Simulation summary

reaction Ru(chd)* → Ru(cyclo[CH2CHCHCHCHCH])* + H* on Ru(0001), chd: 1,3-cyclohexadiene by harmonic transition-state theory on r2SCAN+rVV10//rev-vdW-DF2 (remark: the same calculation in rev-vdW-DF2 missed its lab check on barriers; the barrier may be too low, as DFT didn't follow the whole path) → log₁₀ of the forward rate constant k$_f$ (s⁻¹) at 200 °C 8.2, log₁₀ of the forward rate constant k$_f$ (s⁻¹) at 300 °C 9.1, log₁₀ of the forward rate constant k$_f$ (s⁻¹) at 400 °C 9.7, log10 of the reverse rate coefficient in s⁻¹ per surface site at 300 °C, for unit coverages of the reacting species 3.5
the reaction CH3I* → CH3* + I* on Si-terminated tetragonal WSi2(112) by harmonic transition-state theory on rev-vdW-DF2 (remark: this method missed its lab check on barriers) → log₁₀ of the forward rate constant k$_f$ (s⁻¹) at 200 °C 8.1, log₁₀ of the forward rate constant k$_f$ (s⁻¹) at 300 °C 8.8, log₁₀ of the forward rate constant k$_f$ (s⁻¹) at 400 °C 9.3, log10 of the reverse rate coefficient in s⁻¹ per surface site at 300 °C, for unit coverages of the reacting species -9.7, reactive sticking coefficient at 300 °C (log10) -1.8
the reaction Al(CH3)* + H* → Al* + CH4* on Al/Rh-terminated RhAl(110) by harmonic transition-state theory on rev-vdW-DF2 (remark: this method missed its lab check on barriers) → log10 of the forward rate constant in site⁻¹ s⁻¹ at 200 °C and unit coverages -7.5, log10 of the forward rate constant in site⁻¹ s⁻¹ at 300 °C and unit coverages -3.9, log10 of the forward rate constant in site⁻¹ s⁻¹ at 400 °C and unit coverages -1.5, log10 of the reverse rate coefficient in s⁻¹ per surface site at 300 °C, for unit coverages of the reacting species 1.6
Al–F bond cleavage in Al(N(CH$_3$)$_2$)F* to give Al(N(CH$_3$)$_2$)* + F* on Al-terminated γ-TiAl(110) by harmonic transition-state theory on RPBE//rev-vdW-DF2 → log₁₀ of the forward rate constant k$_f$ (s⁻¹) at 200 °C 1.9, log₁₀ of the forward rate constant k$_f$ (s⁻¹) at 300 °C 3.7, log₁₀ of the forward rate constant k$_f$ (s⁻¹) at 400 °C 5.0, log10 of the reverse rate coefficient in s⁻¹ per surface site at 300 °C, for unit coverages of the reacting species 11.6
cyclo[C(CHCH)CHCHCHCH]_ad + O_ad → cyclo[C(CHC)CHCHCHCH]_ad + OH_ad on the (110) surface of Mo by harmonic transition-state theory on RPBE//rev-vdW-DF2 → log10 of the forward rate constant in site⁻¹ s⁻¹ at 200 °C and unit coverages -0.2, log10 of the forward rate constant in site⁻¹ s⁻¹ at 300 °C and unit coverages 2.1, log10 of the forward rate constant in site⁻¹ s⁻¹ at 400 °C and unit coverages 3.8, log10 of the reverse rate coefficient in s⁻¹ per surface site at 300 °C, for unit coverages of the reacting species 9.8
the reaction SiCH3* → CH3* + Si* on Cu(111) by harmonic transition-state theory on RPBE//rev-vdW-DF2 → log₁₀ of the forward rate constant k$_f$ (s⁻¹) at 200 °C -5.8, log₁₀ of the forward rate constant k$_f$ (s⁻¹) at 300 °C -2.5, log₁₀ of the forward rate constant k$_f$ (s⁻¹) at 400 °C -0.2, log10 of the reverse rate coefficient in s⁻¹ per surface site at 300 °C, for unit coverages of the reacting species 10.6
the reaction PH2* → PH* + H* on Al-terminated θ-CuAl2(001) by harmonic transition-state theory on rev-vdW-DF2 (remark: this method missed its lab check on barriers) → log₁₀ of the forward rate constant k$_f$ (s⁻¹) at 200 °C 9.0, log₁₀ of the forward rate constant k$_f$ (s⁻¹) at 300 °C 9.6, log₁₀ of the forward rate constant k$_f$ (s⁻¹) at 400 °C 10.1, log10 of the reverse rate coefficient in s⁻¹ per surface site at 300 °C, for unit coverages of the reacting species 5.5
elementary step CH$_2$N* + * → HCN* + H* on Ir(111) by harmonic transition-state theory on r2SCAN+rVV10//rev-vdW-DF2 (remark: the same calculation in rev-vdW-DF2 missed its lab check on barriers; the saddle is mainly another motion than the bond's breaking) → log₁₀ of the forward rate constant k$_f$ (s⁻¹) at 200 °C 2.8, log₁₀ of the forward rate constant k$_f$ (s⁻¹) at 300 °C 4.6, log₁₀ of the forward rate constant k$_f$ (s⁻¹) at 400 °C 5.8, log10 of the reverse rate coefficient in s⁻¹ per surface site at 300 °C, for unit coverages of the reacting species 5.0
the reaction CH3CH2CHC* → CH3CHCHC* + H* on Si-terminated NbSi2(10-12) by harmonic transition-state theory on optB88-vdW//rev-vdW-DF2 (remark: the same calculation in rev-vdW-DF2 missed its lab check on barriers) → log₁₀ of the forward rate constant k$_f$ (s⁻¹) at 200 °C 2.9, log₁₀ of the forward rate constant k$_f$ (s⁻¹) at 300 °C 4.7, log₁₀ of the forward rate constant k$_f$ (s⁻¹) at 400 °C 5.9, log10 of the reverse rate coefficient in s⁻¹ per surface site at 300 °C, for unit coverages of the reacting species 2.8
elementary step COOH* + * → COH* + O* on Rh(111) by harmonic transition-state theory on r2SCAN+rVV10//rev-vdW-DF2 (remark: the same calculation in rev-vdW-DF2 missed its lab check on barriers; the slab's lower magnetic state isn't used) → log₁₀ of the forward rate constant k$_f$ (s⁻¹) at 200 °C -3.4, log₁₀ of the forward rate constant k$_f$ (s⁻¹) at 300 °C -0.6, log₁₀ of the forward rate constant k$_f$ (s⁻¹) at 400 °C 1.4, log10 of the reverse rate coefficient in s⁻¹ per surface site at 300 °C, for unit coverages of the reacting species -2.5
the reaction Al(N(CH3)2)3* + TaCl5* → Al(N(CH3)2)3Cl* + TaCl4* on Al-terminated Al3Ta(110) by harmonic transition-state theory on RPBE//rev-vdW-DF2 → log10 of the forward rate constant in site⁻¹ s⁻¹ at 200 °C and unit coverages -0.4, log10 of the forward rate constant in site⁻¹ s⁻¹ at 300 °C and unit coverages 2.0, log10 of the forward rate constant in site⁻¹ s⁻¹ at 400 °C and unit coverages 3.7
transformation of the adsorbed C(CH)CHCHCHCH ring into CHCHCHCHCCH* at the Si-terminated PtSi(011) surface (axes chosen so that b < a < c) by harmonic transition-state theory on r2SCAN+rVV10//rev-vdW-DF2 (remark: the same calculation in rev-vdW-DF2 missed its lab check on barriers) → log₁₀ of the forward rate constant k$_f$ (s⁻¹) at 200 °C -4.4, log₁₀ of the forward rate constant k$_f$ (s⁻¹) at 300 °C -1.1, log₁₀ of the forward rate constant k$_f$ (s⁻¹) at 400 °C 1.1, lg(k$_{rev}$/s⁻¹) at 300 °C 0.7
dissociation of adsorbed SiH$_3$OC(CH$_3$)(CHC(CH$_3$)(O)) into adsorbed acetylacetonate (acac) and adsorbed SiH$_3$ on the Co/Si-terminated (110) surface of CoSi$_2$, acac: acetylacetonate by harmonic transition-state theory on optB88-vdW//rev-vdW-DF2 (remark: the same calculation in rev-vdW-DF2 missed its lab check on barriers; a lower, chelated state may have been missed; it probably has a faster way to split) → log₁₀ of the forward rate constant k$_f$ (s⁻¹) at 200 °C 2.4, log₁₀ of the forward rate constant k$_f$ (s⁻¹) at 300 °C 4.1, log₁₀ of the forward rate constant k$_f$ (s⁻¹) at 400 °C 5.3
reaction Ti(CH3NCH2)(N(CH3)2)* → Ti(N(CH3)2)* + CH3NCH2* on Al-terminated Al3Ti(110) by harmonic transition-state theory on rev-vdW-DF2 (remark: this method missed its lab check on barriers; the program warned about an electronic state) → log₁₀ of the forward rate constant k$_f$ (s⁻¹) at 200 °C -4.6, log₁₀ of the forward rate constant k$_f$ (s⁻¹) at 300 °C -1.5, log₁₀ of the forward rate constant k$_f$ (s⁻¹) at 400 °C 0.6, log10 of the reverse rate coefficient in s⁻¹ per surface site at 300 °C, for unit coverages of the reacting species 9.9
SiCl$_2$OH* → SiClOH* + Cl* on the Mo/Si-terminated (110) surface of tetragonal MoSi$_2$ by harmonic transition-state theory on rev-vdW-DF2 (remark: this method missed its lab check on barriers; the saddle is mainly another motion than the bond's breaking) → log₁₀ of the forward rate constant k$_f$ (s⁻¹) at 200 °C 11.7, log₁₀ of the forward rate constant k$_f$ (s⁻¹) at 300 °C 11.8, log₁₀ of the forward rate constant k$_f$ (s⁻¹) at 400 °C 11.9, log10 of the reverse rate coefficient in s⁻¹ per surface site at 300 °C, for unit coverages of the reacting species 10.8
PO* → O* + P* on Ni-terminated δ-Ni$_2$Si(100) (b < a < c setting) by harmonic transition-state theory on rev-vdW-DF2 (remark: this method missed its lab check on barriers) → log₁₀ of the forward rate constant k$_f$ (s⁻¹) at 200 °C 11.7, log₁₀ of the forward rate constant k$_f$ (s⁻¹) at 300 °C 11.9, log₁₀ of the forward rate constant k$_f$ (s⁻¹) at 400 °C 12.0
ScCl$_3$* → ScCl$_2$* + Cl* on Sc-precovered Al/Sc-terminated Al$_3$Sc(111) (10.3 Sc/nm²), simulation cell of 1.16 nm² in the surface plane by harmonic transition-state theory on RPBE//rev-vdW-DF2 (remark: it may split as it lands; may be too fast, as any rise to the separated fragments isn't counted) → log₁₀ of the forward rate constant k$_f$ (s⁻¹) at 200 °C 6.2, log₁₀ of the forward rate constant k$_f$ (s⁻¹) at 300 °C 7.3, log₁₀ of the forward rate constant k$_f$ (s⁻¹) at 400 °C 8.1
SiHCl$_3$* dissociation to SiHCl$_2$* and Cl* on C54-phase TiSi$_2$(131) with mixed Si/Ti termination (indexed with a < b < c) by harmonic transition-state theory on RPBE//rev-vdW-DF2 → log₁₀ of the forward rate constant k$_f$ (s⁻¹) at 200 °C 10.4, log₁₀ of the forward rate constant k$_f$ (s⁻¹) at 300 °C 10.8, log₁₀ of the forward rate constant k$_f$ (s⁻¹) at 400 °C 11.1, log10 of the reverse rate coefficient in s⁻¹ per surface site at 300 °C, for unit coverages of the reacting species -6.0, reactive sticking coefficient at 300 °C (log10) -5.8
reaction Ti(CH3CH(CH3)O)2(NH2)* → Ti(CH3CH(CH3)O)2(NH)* + H* on N/Ti-terminated TiN(100) by harmonic transition-state theory on r2SCAN+rVV10//rev-vdW-DF2 (remark: the same calculation in rev-vdW-DF2 missed its lab check on barriers) → log₁₀ of the forward rate constant k$_f$ (s⁻¹) at 200 °C 4.1, log₁₀ of the forward rate constant k$_f$ (s⁻¹) at 300 °C 5.7, log₁₀ of the forward rate constant k$_f$ (s⁻¹) at 400 °C 6.8, log10 of the reverse rate coefficient in s⁻¹ per surface site at 300 °C, for unit coverages of the reacting species 7.3
Ta(NH$_2$)I$_4$_ads → Ta(HI)(NH)I$_3$_ads on TaN(10$\bar{1}$1) (ε phase, N surface termination) by harmonic transition-state theory on optB88-vdW//rev-vdW-DF2 (remark: the same calculation in rev-vdW-DF2 missed its lab check on barriers; the barrier may be far too high, as the path may not begin at the reactant's lowest pose; only an estimate, as no saddle converged; a reactant or product has no intact minimum) → log₁₀ of the forward rate constant k$_f$ (s⁻¹) at 200 °C -18.2, log₁₀ of the forward rate constant k$_f$ (s⁻¹) at 300 °C -12.5, log₁₀ of the forward rate constant k$_f$ (s⁻¹) at 400 °C -8.5
dissociation of adsorbed CH$_2$CNHCH$_2$ into adsorbed CH$_2$CNHCH and H on the Co/Si-terminated CoSi(100) surface by harmonic transition-state theory on rev-vdW-DF2 (remark: this method missed its lab check on barriers) → log₁₀ of the forward rate constant k$_f$ (s⁻¹) at 200 °C 10.2, log₁₀ of the forward rate constant k$_f$ (s⁻¹) at 300 °C 10.7, log₁₀ of the forward rate constant k$_f$ (s⁻¹) at 400 °C 11.1, log10 of the reverse rate coefficient in s⁻¹ per surface site at 300 °C, for unit coverages of the reacting species 10.1
dissociation of adsorbed HCN into adsorbed CN and H on the Al/Co-terminated CoAl(110) surface by harmonic transition-state theory on r2SCAN+rVV10//rev-vdW-DF2 (remark: the same calculation in rev-vdW-DF2 missed its lab check on barriers; the slab's lower magnetic state isn't used) → log₁₀ of the forward rate constant k$_f$ (s⁻¹) at 200 °C 3.9, log₁₀ of the forward rate constant k$_f$ (s⁻¹) at 300 °C 5.7, log₁₀ of the forward rate constant k$_f$ (s⁻¹) at 400 °C 6.9, log10 of the reverse rate coefficient in s⁻¹ per surface site at 300 °C, for unit coverages of the reacting species 3.7, reactive sticking coefficient at 300 °C (log10) 0.0
the reaction Mo((CH3)3CN)2N* → Mo((CH3)3CN)N* + (CH3)3CN* on Mo/N-terminated β-Mo2N(001) by harmonic transition-state theory on optB88-vdW//rev-vdW-DF2 (remark: the same calculation in rev-vdW-DF2 missed its lab check on barriers; the program warned about an electronic state; the saddle has no imaginary mode on a rigid slab) → log₁₀ of the forward rate constant k$_f$ (s⁻¹) at 200 °C 3.6, log₁₀ of the forward rate constant k$_f$ (s⁻¹) at 300 °C 5.1, log₁₀ of the forward rate constant k$_f$ (s⁻¹) at 400 °C 6.2, log10 of the reverse rate coefficient in s⁻¹ per surface site at 300 °C, for unit coverages of the reacting species 6.2
*CH$_2$CCHCCH$_2$ → *CH$_2$CCHCCH + *H on RuAl(100) (Al-terminated) by harmonic transition-state theory on RPBE//rev-vdW-DF2 → log₁₀ of the forward rate constant k$_f$ (s⁻¹) at 200 °C -1.2, log₁₀ of the forward rate constant k$_f$ (s⁻¹) at 300 °C 1.1, log₁₀ of the forward rate constant k$_f$ (s⁻¹) at 400 °C 2.8, log10 of the reverse rate coefficient in s⁻¹ per surface site at 300 °C, for unit coverages of the reacting species 5.9